Simulation summary

a free-standing (001) film of 2 cation layers cut from polar orthorhombic (Pca21) ZrO2, polar axis c, with 2 × (O replaced by 2 F) on each face per 27 Å² cell, faces named by its polarization as cut / HSE06 on r2SCAN+rVV10 geometries (remark: not checked against measurements) / energy of the crystal that it was cut from relative to the bulk monoclinic (P21/c) phase: 62.7 meV per cation
freestanding (001)-oriented tetragonal HfO2 (P42/nmc) thin film with a thickness of 6 cation layers, indexed on a 3.6 × 3.6 × 5.2 Å cell, with 1 HCl taken up on each face per 25 Å² cell / one-shot HSE06 on r2SCAN+rVV10 orbitals and geometries (remark: not checked against measurements) / energy of the crystal that it was cut from relative to the bulk monoclinic (P21/c) phase: 155.5 meV per cation
slab model of the orthorhombic Pca21 Hf0.5Zr0.5O2 (011) surface (free-standing, 8 cation layers), polar axis c, Hf and Zr in alternate planes, with 1 × (O replaced by NH) on each face per 37 Å² cell, faces named by its polarization as cut / r2SCAN on r2SCAN+rVV10 geometries (remark: not checked against measurements) / energy of the crystal that it was cut from relative to the bulk monoclinic (P21/c) phase: 54.6 meV per cation